DFT results

r²SCAN gives LiY2Mg2AlB12 (012) (Pmm2, No. 25) a surface energy per unit area of 2.0 J m-2.
r²SCAN gives ScS (10-10) (P63/mmc, No. 194) a surface energy per unit area of 1.0 J m-2.
r²SCAN predicts that the (100) surface of WO3 (P2/c) (remark: may be polar) has a surface energy per unit area of 2.3 J m-2.
r²SCAN gives orthorhombic Bi2MoO6 (140) (remark: perhaps lowered by a distortion) a surface energy per unit area of 0.5 J m-2.
r2SCAN+rVV10 gives TlNbI3BrCl2 (010) (P1, No. 1) (remark: may be polar) a surface energy per unit area of 0.2 J m-2.
r²SCAN predicts that the (1-12) surface of Y4Al4O11 (P1) has a surface energy per unit area of 1.5 J m-2.
r2SCAN+D4 gives ZrSe2 (0001) (R-3m, No. 166) a surface energy per unit area of 0.1 J m-2.
r2SCAN+rVV10 gives LaBr2 (001) (I4/mmm, No. 139) a surface energy per unit area of 0.1 J m-2.